Computed values

DFT-PBEsol predicts that the band of the rock of CH3 bonded to Si (the highest in wavenumber of 3 such; 2 modes per cell) at the reacting site after the step O-H* + SiMe3(NEt2) → O-SiMe2(NEt2)* + CH4 on amorphous SiO2 surface model (OH coverage = 4.1 nm⁻²) (1.5 nm² cell) (remark: not checked against measurements; one small patch, and a learned potential made the glass; the product may have lower forms; rough, from few k-points) has an IR intensity per cell summed over both in-plane directions of 160 km/mol. rev-vdW-DF2//r2SCAN+rVV10 predicts that the reaction O-H* + Sn(NMe2)4 → O-Sn(NMe2)3* + HNMe2 (first ligand exchange) on hydroxylated monoclinic-phase ZrO2(-111) at 4.5 bridging OH per nm² (1.33 nm² cell) (remark: r2SCAN+rVV10 missed its lab check on barriers; the path ends above the lowest product, and the step's own rise may be far lower) has an effective activation barrier E_eff (maximum height of any state above any preceding state, desorption included) of 0.45 eV. DFT-PBEsol predicts that the 8-formula-unit SrTiO3 perovskite supercell with 4 Ba substituted for Sr (one quasi-random cell, (111) film clamped to the lattice of SrRuO3, space group Cc) (remark: not checked against measurements; for one orientation of the dopants) has a wavenumber of the lowest-lying optic mode at the Brillouin-zone centre (40-atom cell, no LO–TO splitting) of 97 cm⁻¹ and a highest zone-centre optical phonon frequency in the 40-atom cell without LO-TO splitting of 811 cm⁻¹. r2SCAN-D4//ωB97X-D3(BJ) gives an intermediate of the gas-phase ligand exchange Mo((CH3)3CN)2Cl2 + AlH3 → MoH((CH3)3CN)2Cl + AlH2Cl (singlet, with both the old and the new bonds) (remark: not checked against measurements) an enthalpy relative to the separated reactants at 298 K of -124.8 kJ/mol.